DFT (PBEsol) run on BaBiLi (P6_3/mmc), lattice parameters set to LiBaSb values finished: mean distance to the nearest neighbour = 3.078 Å, mean distance from the Bi site to its 3 nearest neighbours = 2.818 Å